First-principles data

When CaSO4 (I41/a) is calculated with DFT-r2SCAN, the absolute value of eQV_zz/h at the sulfur nucleus is 0.680 MHz, the highest zero-field quadrupole resonance frequency of the S nuclei is 0.340 MHz, the principal EFG component V$_{zz}$ at the O site is 14.2 ×10²¹ V/m², the EFG asymmetry (O) is 0.18, the absolute value of eQV_zz/h at the oxygen nucleus is 8.82 MHz and the highest zero-field quadrupole resonance frequency of the O nuclei is 2.63 MHz.

We ran r2SCAN+rVV10 on InGaAs2 (I-42d) and found that its absolute value of eQV_zz/h at the gallium nucleus is 2.30 MHz, its highest zero-field quadrupole resonance frequency of the Ga nuclei is 1.15 MHz, its principal EFG component V$_{zz}$ at the As site is -0.78 ×10²¹ V/m², its EFG asymmetry (As) is 0.14, its absolute value of eQV_zz/h at the arsenic nucleus is 5.87 MHz and its highest zero-field quadrupole resonance frequency of the As nuclei is 2.94 MHz.

We ran DFT-r2SCAN on Mn2 Ni3 P1 (No. 166) and found that its absolute value of eQV_zz/h at the nickel nucleus is 17.9 MHz, its highest zero-field quadrupole resonance frequency of the Ni nuclei is 10.3 MHz, its principal EFG component V$_{zz}$ at the P site is -3.58 ×10²¹ V/m² and its EFG asymmetry (P) is 0.00.

When Ga1 I4 K2 Rb1 (No. 10) is calculated with r2SCAN+rVV10, the absolute value of eQV_zz/h at the gallium nucleus is 1.04 MHz and the highest zero-field quadrupole resonance frequency of the Ga nuclei is 0.559 MHz.

When Ce1 Co1 Cs1 S3 (No. 63) is calculated with r2SCAN+rVV10, the absolute value of eQV_zz/h at the cobalt nucleus is 20.1 MHz and the highest zero-field quadrupole resonance frequency of the Co nuclei is 3.93 MHz.

We ran DFT-r2SCAN on Ag1 Ba1 Sr1 (No. 12) and found that its absolute value of eQV_zz/h at the strontium nucleus is 15.3 MHz, its highest zero-field quadrupole resonance frequency of the Sr nuclei is 2.55 MHz, its principal EFG component V$_{zz}$ at the Ag site is 0.96 ×10²¹ V/m² and its EFG asymmetry (Ag) is 0.96.

When Al8 Ca1 Cu4 (No. 139) is calculated with DFT-r2SCAN, the absolute value of eQV_zz/h at the copper nucleus is 10.5 MHz and the highest zero-field quadrupole resonance frequency of the Cu nuclei is 5.58 MHz.

We ran DFT-r2SCAN on Ca2Ni6SiB (R-3m) and found that its absolute value of eQV_zz/h at the nickel nucleus is 6.53 MHz, its highest zero-field quadrupole resonance frequency of the Ni nuclei is 3.29 MHz, its principal EFG component V$_{zz}$ at the Si site is -5.45 ×10²¹ V/m², its EFG asymmetry (Si) is 0.00, its principal EFG component V$_{zz}$ at the B site is 0.44 ×10²¹ V/m² and its EFG asymmetry (B) is 0.00.